We ran r2SCAN+rVV10 on ZnSb in Imm2, orthorhombic and found that its EFG V$_{zz}$ (Zn) is 5.35 ×10²¹ V/m², its asymmetry parameter η of the Zn EFG tensor is 0.41, its magnitude of the Zn quadrupole coupling constant is 15.8 MHz, its highest nuclear quadrupole resonance frequency of zinc is 4.59 MHz, its EFG V$_{zz}$ (Sb) is 33.3 ×10²¹ V/m² and its asymmetry parameter η of the Sb EFG tensor is 0.10.
When PuYK$_2$O$_6$ in Fm$\bar{3}$m, cubic is calculated with r2SCAN+U, the net spin moment is 0.0 Bohr magnetons per atom.
We ran r2SCAN meta-GGA on Ir$_4$ScSr in F$\bar{4}$3m, cubic and found that its theoretical bandgap energy is 0.0 eV.
We ran r2SCAN meta-GGA on Al$_2$CuIr$_2$CoZr$_2$ in P$\bar{4}$m2, tetragonal and found that its resistivity–mean free path product along the worst axis is 15.5 ×10⁻¹⁶ Ω m².
We ran r2SCAN+rVV10 on ThSb in Pm-3m and found that its ε$_2$^inter(0.5 eV) is 13, its ε$_2$^inter(0.75 eV) is 16, its ε$_2$^inter(1 eV) is 16, its ε$_2$^inter(1.25 eV) is 16, its ε$_2$^inter(1.5 eV) is 16 and its ε$_2$^inter(2 eV) is 17.
When PdTi$_2$N in R3m, rhombohedral is calculated with r2SCAN meta-GGA, the EFG V$_{zz}$ (N) is 0.07 ×10²¹ V/m², the asymmetry parameter η of the N EFG tensor is 0.00, the magnitude of the N quadrupole coupling constant is 0.033 MHz and the highest nuclear quadrupole resonance frequency of nitrogen is 0.025 MHz.
When Nb$_3$C$_2$P in P6$_3$/mmc, hexagonal is calculated with r2SCAN meta-GGA, the ε$_2$^inter(0.5 eV) is 91, the ε$_2$^inter(0.75 eV) is 61, the ε$_2$^inter(1 eV) is 51, the ε$_2$^inter(1.25 eV) is 44, the ε$_2$^inter(1.5 eV) is 33 and the ε$_2$^inter(2 eV) is 25.
When Nb6Mo5Cr in Immm is calculated with r2SCAN meta-GGA, the Bader partial charge averaged over Nb sites is 0.55 e, the Bader partial charge averaged over Mo sites is -0.64 e and the Bader partial charge averaged over Cr sites is -0.10 e.
When TcK$_2$N$_3$ in Cmcm, orthorhombic is calculated with r2SCAN shifted to the HSE06 gap, the n$_a$(589 nm) is 2.43, the refractive index n$_b$ at 589 nm is 2.74 and the refractive index at 589 nm for light polarized along c is 1.71.
We ran r2SCAN meta-GGA on Al$_2$ZnMg in I4/mmm, tetragonal and found that its average atomic basin volume of magnesium from Bader analysis is 6.0 Å3, its average atomic basin volume of zinc from Bader analysis is 20.8 Å3 and its average atomic basin volume of aluminum from Bader analysis is 20.7 Å3.
When PtNiBa$_2$ in R3m, rhombohedral is calculated with r2SCAN+rVV10, the electronic DOS at the Fermi energy is 0.47 per eV per atom.
When CrW$_4$Ta$_5$ in P4/mmm, tetragonal is calculated with r2SCAN meta-GGA, the resistivity–mean free path product along the worst axis is 11.2 ×10⁻¹⁶ Ω m² and the charge-current spin polarization P$_j$ is 2 %.
When CuY$_6$Te$_5$ in C2/m, monoclinic is calculated with r2SCAN+rVV10, the mean imaginary part of the interband dielectric function from 800 to 2500 nm is 17.
We ran r2SCAN meta-GGA on Y2Pt4ZnGe3 in P-4m2 and found that its bare Drude plasma energy is 4.47 eV, its minimum Drude plasma frequency over polarization directions is 3.29 eV, its lowest plasmon frequency is 15.28 eV, its LSPR quality factor −ε′/ε″ (λ = 633 nm) is 0.37, its solar absorptance at zero transmittance is 42 % and its daylight transmission at 10 nm thickness is 41 %.
We ran r2SCAN meta-GGA on Y3IrPtAgIn3 in P-6 and found that its average atomic basin volume of yttrium from Bader analysis is 15.5 Å3, its average atomic basin volume of iridium from Bader analysis is 28.9 Å3, its average atomic basin volume of platinum from Bader analysis is 29.3 Å3, its average atomic basin volume of silver from Bader analysis is 22.7 Å3 and its average atomic basin volume of indium from Bader analysis is 23.3 Å3.
We ran r2SCAN meta-GGA on Au$_2$CuMg$_3$ in Cmmm, orthorhombic and found that its theoretical bandgap energy is 0.0 eV.
We ran r2SCAN meta-GGA on Y2Pd5Au5 in C2/m and found that its Bader partial charge averaged over Y sites is 1.80 e, its Bader partial charge averaged over Pd sites is -0.24 e and its Bader partial charge averaged over Au sites is -0.48 e.
We ran r2SCAN+rVV10 on PaYSe$_4$ in C2/m, monoclinic and found that its ΔE$_{hull}$ is 25 meV atom⁻¹, its cohesive energy (E$_{coh}$) is 5.43 eV atom⁻¹, its ρ$_{calc}$ is 5.84 g/cc and its formation energy with SOC is -1.779 eV atom⁻¹.
When La6Ru2Ag in C2/m is calculated with r2SCAN meta-GGA, the EFG V$_{zz}$ (Ru) is 21.6 ×10²¹ V/m², the asymmetry parameter η of the Ru EFG tensor is 0.04, the magnitude of the Ru quadrupole coupling constant is 240 MHz, the highest nuclear quadrupole resonance frequency of ruthenium is 71.9 MHz, the EFG V$_{zz}$ (Ag) is 5.82 ×10²¹ V/m² and the asymmetry parameter η of the Ag EFG tensor is 0.98.
We ran r2SCAN+rVV10 on NbOCl2 in C2 and found that its volume per atom is 20 Å³ per atom.
We ran HSE06 hybrid DFT on UHg$_2$TlCl$_6$ in Fm$\bar{3}$m, cubic and found that its theoretical minimum direct energy gap is 1.85 eV.
We ran r2SCAN+rVV10 on Bi$_2$AuSr$_4$ in R$\bar{3}$m, rhombohedral and found that its electronic DOS at the Fermi energy is 0.49 per eV per atom.
We ran r2SCAN meta-GGA on Ga4Al2O9 in P-3c1 and found that its C11 is 438 GPa, its C12 is 180 GPa, its C13 is 133 GPa, its C33 is 415 GPa, its C44 is 102 GPa and its C14 is 21.2 GPa.
When ZrIr2Pd in P4/mmm is calculated with r2SCAN meta-GGA, the Ir–Pd nearest-neighbor distance is 2.80 angstrom and the Zr–Ir nearest-neighbor distance is 2.80 angstrom.